Calculated properties

[DFT-r2SCAN] Mg₄IrZn (I4/mcm), 193Ir nuclear gamma resonance (NGR) spectrum: QS(Ir) = -1.78 mm/s, EFG V_zz (Ir) = -11.5 ×10²¹ V/m², electric field gradient asymmetry η at the iridium nucleus = 0.00
[r2SCAN with HSE06 band edges] columbite-type zinc metavanadate, Cl atom occupying an O lattice site, site 8d at 0.08 0.12 0.6, in the growth that favours it most (remark: further charges may be stable): E_form (E_F at midgap) = 1.29 eV
[r2SCAN with hybrid band edges] amorphous Ba₀.₉La₀.₁O₁.₀₅/GaN heterojunction (remark: a learned potential made the glass; this method failed a lab check: barrier for electrons): ΔE_c (Ba₀.₉La₀.₁O₁.₀₅ minus GaN) = 0.962 eV
[DFT-r2SCAN] CuRhF₆ (R3̄), at 300 K: κ_lat (a axis) = 9.2 W/(m·K), κ_L along b = 9.2 W/(m·K), lattice thermal conductivity along [001] = 14 W/(m·K)